Simulation summary

| crystal | space group | case | functional | remark | result |
|---|---|---|---|---|---|
| MnF4 | P4332 | - | r2SCAN+U | - | average volume per atom 16 Å³ per atom |
| tetragonal CaGeH | P4/nmm, #129 | - | r²SCAN | - | ρ 3.67 g cm⁻³; energy relative to competing phases 92 meV per atom; atomization energy per atom 3.29 eV/atom; density of states at the Fermi level 0.17 per eV per atom |
| tetragonal CuAlSn2P4 | I-4, #82 | - | DD-r2SCANH with spin-orbit coupling | - | minimum direct energy gap less the fundamental gap with the dielectric-dependent hybrid DD-r²SCANH 0.03 eV |
| LuIn3 | Pm-3m | - | r²SCAN | - | r2SCAN square-wire resistivity ρ (w = 8 nm, T = 300 K) 26.9 micro-ohm cm |
| tetragonal CsRb2LuF6 | P42/n, #86 | - | r²SCAN | - | average volume per atom 21 Å³ per atom |
| Zr2TcH2 | I4/mmm | - | isotropic Eliashberg theory in r2SCAN | - | superconducting transition temperature from isotropic Eliashberg theory 0.4 K |
| monoclinic PSCl | Cc, #9 | - | rev-vdW-DF2 | - | ΔEf -0.4 eV/atom |
| monoclinic Li3BN2 | C2/c, #15 | - | HSE | - | calculated energy band gap 4.4 eV |
| rhombohedral Pd3TlPbS2 | R-3m, #166 | - | r2SCAN, from the Fermi surface | - | ⟨ωp⟩ 2.64 eV |
| rhombohedral BiNb2S4 | R-3m, #166 | - | r²SCAN | - | ΔEf -1.1 eV/atom |
| hexagonal InTaS2 | P-6m2, #187 | wavelength: 633, thickness: 10 | r²SCAN | - | chroma in the L*a*b* color space 12; flat-surface absorptance averaged over the solar spectrum 57 %; light transmittance τv of a layer of thickness 10 nm under daylight illumination 50 %; bandwidth of hyperbolic dispersion 0.00 eV; ΔR between polarizations at 633 nm 12 points |
| Ag9Cu8Ga21O36 | P-3m1 | - | r²SCAN | the magnetic order is undecided | site magnetic moment (max.) 0.06 Bohr magnetons; magnetization 0.00 T; absolute spin polarisation at the Fermi level 29 % |
| CuAuSe4 | P21/m | - | r²SCAN | - | ρ 7.06 g cm⁻³; energy relative to competing phases -6 meV per atom; atomization energy per atom 3.02 eV/atom |
| hexagonal KReP2 | P63/mmc, #194 | - | r2SCAN+rVV10 | - | ρ 6.29 g cm⁻³; energy relative to competing phases 92 meV per atom; atomization energy per atom 4.39 eV/atom |
| triclinic Nd6Ti8O25 | P-1, #2 | - | HSE | 4f levels left out | calculated energy band gap 3.8 eV |
| tetragonal CaNiBN | P4/nmm, #129 | element: Ni | r²SCAN | - | mean Ni 2p3/2 core-level shift due to screening 0.02 eV |